Compound & Space group & Case & Functional & Result \\
\hline
Zr6FeTe2(21-30) & P-62m & Zr-terminated, with Zr, Zr, Te, Fe, Zr, a half layer of Zr and Zr beneath and, on the other side, terminated by a half layer of Zr, with Zr, Te, 2 Zr and Fe beneath & r2SCAN & average surface energy 1.33 J/m^2; average of the principal surface stresses (mean of both faces, tension positive) 0.4 N/m \\
TbCr4Al8(110) & I4/mmm & terminated by 2 Cr, with 2 Al beneath and, on the other side, terminated by 2 Al, with 2 Al and TbCr2 beneath & r2SCAN & average surface energy 1.77 J/m^2; average of the principal surface stresses (mean of both faces, tension positive) 1.2 N/m \\
Bi12NiO20(100) & I23 & terminated by 2 O, with 4 Bi beneath and, on the other side, terminated by 2 O, with Bi2O2 beneath & r2SCAN & average surface energy 0.58 J/m^2; average of the principal surface stresses (mean of both faces, tension positive) -0.2 N/m \\
GeNTe(023) & C2/m & terminated by a half layer of Te, with Ge, Ge, 2 Te and Ge beneath and, on the other side, N-terminated, with N, N, a half layer of Te and N beneath & r2SCAN+rVV10 & average surface energy 0.20 J/m^2; average of the principal surface stresses (mean of both faces, tension positive) -0.3 N/m \\
MoO3 (molybdenum trioxide) & Pc & (10-1) facet, terminated by a half layer of O, with 2 O and Mo2O beneath and, on the other side, terminated by a half layer of O, with O beneath & r2SCAN & average surface energy 0.62 J/m^2; position of filled surface states above the valence band edge 0.31 eV; average of the principal surface stresses (mean of both faces, tension positive) -0.3 N/m \\
olivine-type Ca2GeS4(010) & - & terminated by a half layer of Ca, with S beneath & r2SCAN+rVV10 & average surface energy 0.75 J/m^2; position of filled surface states above the valence band edge 0.80 eV; average of the principal surface stresses (mean of both faces, tension positive) 0.2 N/m \\
Mn2VGa(111) & Fm-3m & V-terminated, with Mn beneath and, on the other side, Mn-terminated, with Ga beneath & r2SCAN & average surface energy 2.06 J/m^2; average of the principal surface stresses (mean of both faces, tension positive) 0.8 N/m \\
Gd5Y11O24(-311) & P1 & terminated by 3 O, with 3 O, 3 O, 3 O and Gd2Y4 beneath and, on the other side, terminated by 3 O, with 3 O, 3 O, 3 O and Gd3Y3 beneath & r2SCAN & average surface energy 1.04 J/m^2; position of filled surface states above the valence band edge 0.45 eV; E_CBM − ESS (lowest unoccupied surface state) 0.40 eV; average of the principal surface stresses (mean of both faces, tension positive) 0.8 N/m \\
Cu2HgSnSeS3(11-1) & Cm & terminated by a half layer of Hg, with S beneath & r2SCAN & average surface energy 0.43 J/m^2; average of the principal surface stresses (mean of both faces, tension positive) -0.3 N/m \\
Ba5Au2In & I4/mcm & (001) surface, ending in In over 2 Ba and, on the other side, ending in 2 Ba over BaAu2 & r2SCAN & average surface energy 0.47 J/m^2; average of the principal surface stresses (mean of both faces, tension positive) -0.1 N/m \\
CaCu4Al8(101) & I4/mmm & Al-terminated, with Cu2Al2 beneath and, on the other side, Al-terminated, with CaCu2Al2 beneath & r2SCAN & average surface energy 1.22 J/m^2; average of the principal surface stresses (mean of both faces, tension positive) 1.6 N/m \\
211 MAX phase Nb2AlC(10-10) & - & Nb2Al-terminated, with Nb2Al beneath and, on the other side, terminated by 2 C, with Nb2Al beneath & r2SCAN & average surface energy 2.85 J/m^2; average of the principal surface stresses (mean of both faces, tension positive) 1.2 N/m \\
ScMgPt2Ga4(100) & Amm2 & terminated by a half layer of Ga, with MgPt beneath and, on the other side, terminated by a half layer of Ga, with Ga and ScPt beneath & r2SCAN & average surface energy 1.45 J/m^2; average of the principal surface stresses (mean of both faces, tension positive) 1.2 N/m \\
YMgZn(0001) & P-62m & Mg3Zn2-terminated, with Y3Zn beneath and, on the other side, Y3Zn-terminated, with Mg3Zn2 beneath & r2SCAN & average surface energy 1.12 J/m^2; average of the principal surface stresses (mean of both faces, tension positive) 1.1 N/m \\
TiRhIrZn & F-43m & (111) surface, ending in half a plane of Rh over Ti and, on the other side, ending in half a plane of Rh over Zn & r2SCAN & average surface energy 2.71 J/m^2; average of the principal surface stresses (mean of both faces, tension positive) 1.7 N/m \\
Ge2Sb2Te5 (GST) & Cm & (20-1) facet, Te-terminated, with Sb beneath and, on the other side, Te-terminated, with Ge beneath & r2SCAN+rVV10 & average surface energy 0.31 J/m^2; average of the principal surface stresses (mean of both faces, tension positive) -0.1 N/m \\
alpha-quartz-type gallium arsenate(10-11) & - & terminated by a half layer of Ga, with GaO beneath & r2SCAN & average surface energy 0.93 J/m^2; position of filled surface states above the valence band edge 1.32 eV; average of the principal surface stresses (mean of both faces, tension positive) 0.1 N/m \\
ordered LaNiSb0.5As0.5(10-11) & P-6m2 & La-terminated, with Ni beneath and, on the other side, Ni-terminated, with Sb beneath & r2SCAN & average surface energy 1.19 J/m^2; average of the principal surface stresses (mean of both faces, tension positive) 0.8 N/m \\
β-tungsten oxide (W10O29) & - & (100) facet, O-terminated, with WO, O, O and O beneath and, on the other side, WO-terminated, with O, O and O beneath & r2SCAN & average surface energy 1.08 J/m^2; average of the principal surface stresses (mean of both faces, tension positive) 0.5 N/m \\
BaAgInGe2(101) & I-4m2 & Ag-terminated, with Ge beneath and, on the other side, Ba-terminated, with In beneath & r2SCAN & average surface energy 0.63 J/m^2; average of the principal surface stresses (mean of both faces, tension positive) 1.1 N/m \\
Sr3BiO6 & P21/c & (001) surface, ending in half a plane of O over O and SrBi and, on the other side, ending in half a plane of O over O and Sr & r2SCAN & average surface energy 0.54 J/m^2; average of the principal surface stresses (mean of both faces, tension positive) 0.4 N/m \\
YMgAg(0001) & P-62m & Mg3Ag2-terminated, with Y3Ag beneath and, on the other side, Y3Ag-terminated, with Mg3Ag2 beneath & r2SCAN & average surface energy 1.07 J/m^2; average of the principal surface stresses (mean of both faces, tension positive) 0.9 N/m \\
Ba6PdCu(10-11) & P-31c & Ba-terminated, with Ba, Ba and Pd beneath and, on the other side, Ba-terminated, with Ba, Ba, Cu and Pd beneath & r2SCAN & average surface energy 0.42 J/m^2; average of the principal surface stresses (mean of both faces, tension positive) 0.2 N/m \\
Ba6In2O(100) & Fm-3m & Ba4O-terminated, with Ba beneath and, on the other side, Ba-terminated, with 2 In beneath & r2SCAN & average surface energy 0.39 J/m^2; average of the principal surface stresses (mean of both faces, tension positive) 0.4 N/m \\